{"formula": "Si impurity at the Σ9 (114)[1-10] symmetric tilt grain boundary in body-centered cubic W", "case": "most stable interstitial site, one solute atom per 0.85 nm²", "xc": "r2SCAN", "remark": "this method missed its lab check", "segregation energy relative to a substitutional site in bulk W (negative = favorable segregation) [eV]": -1.17}
{"formula": "F at the coherent interface of W(001) with TiN(001)", "case": "one solute atom per 0.80 nm², matched at 1:1 surface cells, rotated by 0°, TiN strained by 5.9% and 5.9%", "xc": "r2SCAN", "remark": "not checked against measurements; an idealized interface, with no sites tried inside the TiN; a lower, rearranged form isn't counted", "impurity segregation energy from substitutional solution in bulk tungsten, energetically most favourable site (negative if bound) [eV]": -2.11}